{"compound": "HfO2 (hafnium oxide)", "space_group": "C2/m", "method": "r2SCAN", "remark": "doubtful: it includes the strain energy of another functional's geometry", "relative energy (anatase structure taken as zero) [meV per atom]": 51.39}
{"compound": "alpha-cristobalite SiO2", "space_group": "P41212", "method": "r2SCAN", "remark": "doubtful: it includes the strain energy of another functional's geometry", "relative energy (anatase structure taken as zero) [meV per atom]": -198.7}
{"compound": "fluorite ceria", "method": "r2SCAN", "relative energy (anatase structure taken as zero) [meV per atom]": -197.4}
{"compound": "fluorite TiO2", "space_group": "Fm-3m", "method": "WC", "remark": "doubtful: it includes the strain energy of another functional's geometry", "relative energy (anatase structure taken as zero) [meV per atom]": 228.6}